DFT results

| Crystal | Space group | Theory | Result |
|---|---|---|---|
| ZrTe | P4/nmm | HSE12 | computed band gap 0.00 eV |
| Mg2PtZn | P4/mmm, tetragonal | DFT-r2SCAN | resistivity times mean free path, ρλ (along c) 9.775 10⁻¹⁶ Ω m² |